compound	space group	system	method	result
copper dialuminide	I4/mcm	free-standing wire, 1.35 nm across and running along [100],, modeled as a periodic Al40Cu20 cell of 60 atoms	r2SCAN	proportion of bulk bonds up to 3.06 Å long missing from the unrelaxed as-cut structure 19 %; fraction of atoms with CN < CN_bulk in the ideal bulk-truncated structure 53 %
gold	Fm-3m	free-standing wire, 0.48 nm across and running along [110],, 3 atoms in one repeat length	r2SCAN	proportion of bulk bonds up to 3.5 Å long missing from the unrelaxed as-cut structure 56 %; fraction of atoms with CN < CN_bulk in the ideal bulk-truncated structure 100 %
cobalt monosilicide	P2_13	free-standing wire, 0.81 nm across and running along [110],, modeled as a periodic Co15Si15 cell of 30 atoms	r2SCAN	proportion of bulk bonds up to 2.75 Å long missing from the unrelaxed as-cut structure 29 %; fraction of atoms with CN < CN_bulk in the ideal bulk-truncated structure 80 %
iridium	Fm-3m	free-standing wire, 1.68 nm across and running along [100],, 60 atoms in one repeat length	r2SCAN	proportion of bulk bonds up to 3.27 Å long missing from the unrelaxed as-cut structure 16 %; fraction of atoms with CN < CN_bulk in the ideal bulk-truncated structure 47 %
Al1 Mo3	Pm-3n	free-standing wire, 0.6 nm across and running along [111],, modeled as a periodic Al4Mo12 cell of 16 atoms	r2SCAN	proportion of bulk bonds up to 3.32 Å long missing from the unrelaxed as-cut structure 47 %; fraction of atoms with CN < CN_bulk in the ideal bulk-truncated structure 100 %
ruthenium metal	P6_3/mmc	free-standing wire, 0.64 nm across and running along [0001],, 10 atoms in one repeat length	r2SCAN	proportion of bulk bonds up to 3.17 Å long missing from the unrelaxed as-cut structure 40 %; fraction of atoms with CN < CN_bulk in the ideal bulk-truncated structure 100 %
rhodium silicide	Pnma	free-standing wire, 0.47 nm across and running along [001],, modeled as a periodic Rh4Si4 cell of 8 atoms	r2SCAN	proportion of bulk bonds up to 2.89 Å long missing from the unrelaxed as-cut structure 50 %; fraction of atoms with CN < CN_bulk in the ideal bulk-truncated structure 100 %
dinickel silicide	Pnma	free-standing wire, 0.48 nm across and running along [001],, modeled as a periodic Ni8Si4 cell of 12 atoms	r2SCAN	proportion of bulk bonds up to 2.78 Å long missing from the unrelaxed as-cut structure 47 %; fraction of atoms with CN < CN_bulk in the ideal bulk-truncated structure 100 %